r²SCAN+SOC predicts that a neutral vacancy on the tin sublattice (V_Sn) in Ti2Ni2Sn (P42/mnm) (40-atom cell) has a density of states within about 0.4 eV of the Fermi energy of 0.642 states/eV per atom. PBEsol+DMFT gives CrAg8 (I4/mmm) a calculated electronic band gap of 0.00 eV. LDA gives silicon incorporated on the phosphorus sublattice (Si_P) (site 2 of 2) in Al3P2As (P21) (1 in 16) (remark: doubtful) a total magnetization of the cell of 0.247 μB and a max. atomic spin moment ms of 0.094 μB. PBEsol gives Ba2MgP2 (Cmc21) a lowest zone-centre optic mode frequency (negative when imaginary) of 61.00 cm⁻¹. HSE06 predicts that W7Ni6 (R-3m) (remark: doubtful: it includes the strain energy of another functional's geometry) has a formation enthalpy of 0.16 eV per atom. PET-OMat-S (machine-learned potential) gives ScNi2Sb (P63/mmc) a compression modulus of 126 GPa. HSE06 predicts that germanium incorporated on the copper sublattice (Ge_Cu) in Cu2Al3 (P-3m1) (1 in 12) has a density of states within about 0.4 eV of the Fermi energy of 0.225 states/eV per atom. optB88-vdW predicts that a neutral native gallium interstitial (Ga_i) in In2Ga3As5 (Cm) (30-atom cell, from the pure elements) (remark: doubtful: it includes the strain energy of another functional's geometry) has a formation energy of 2.46 eV.